DFT results

Ti4NbW3Cu4 (Amm2) was studied in HSE06, where its near-Fermi-level density of states (DOS, window half-width ≈ 0.4 eV) equals 0.518 states/eV per atom.
Cu3Ta13 (Amm2) (on the lattice of Cu3Mo13) was studied in r2SCAN+SOC, where its near-Fermi-level density of states (DOS, window half-width ≈ 0.4 eV) equals 0.763 states/eV per atom.
Within r2SCAN, RuInO4 (P21/c) (+3% biaxial strain in the (001) plane, other dimensions held) (remark: doubtful: the average over energy may be far from the value at the Fermi level itself, and can even change the other way) is found to have a near-Fermi-level density of states (DOS, window half-width ≈ 0.4 eV) of 0.186 states/eV per atom.
Within TASK, ReW3Se7Te (P3m1) is found to have a near-Fermi-level density of states (DOS, window half-width ≈ 0.4 eV) of 0.192 states/eV per atom.
TaNbC2 (P2/m) (P4/mmm order) was studied in r2SCAN, where its near-Fermi-level density of states (DOS, window half-width ≈ 0.4 eV) equals 0.327 states/eV per atom and its E − E(P2/m ordering) equals 2.617 meV per atom.
Ba3FeSn2O9 (P-3m1) (at 10 GPa) was studied in PBEsol+SOC, where its near-Fermi-level density of states (DOS, window half-width ≈ 0.4 eV) equals 0.206 states/eV per atom and its maximum absolute site-resolved orbital moment m_orb equals 0.012 Bohr magnetons.
V2CrRh5 (Cm) was studied in r2SCAN (remark: doubtful), where its near-Fermi-level density of states (DOS, window half-width ≈ 0.4 eV) equals 0.896 states/eV per atom, its electron spin polarization in an energy window around EF equals 3.33 %, its largest local spin magnetic moment μ_spin equals 2.704 Bohr magnetons and its total energy minus that of the Amm2 configuration in which 100% of pairs are unlike equals 38.88 meV per atom.
NaHg (Cmcm) (at 2 GPa) was studied in r2SCAN, where its near-Fermi-level density of states (DOS, window half-width ≈ 0.4 eV) equals 0.370 states/eV per atom.
Within LDA, SrBi4O6Br2 (I4/mmm) is found to have a near-Fermi-level density of states (DOS, window half-width ≈ 0.4 eV) of 0.179 states/eV per atom.
Within revTPSS, CrRh2Pb (I4/mmm) is found to have a near-Fermi-level density of states (DOS, window half-width ≈ 0.4 eV) of 0.534 states/eV per atom and a largest local spin magnetic moment μ_spin of 2.934 Bohr magnetons.
Sr2Mg2SiGe (Ima2) was studied in r2SCAN+SOC, where its near-Fermi-level density of states (DOS, window half-width ≈ 0.4 eV) equals 0.081 states/eV per atom.
β-NbPt3 (at 5 GPa) was studied in HSE06, where its near-Fermi-level density of states (DOS, window half-width ≈ 0.4 eV) equals 0.312 states/eV per atom.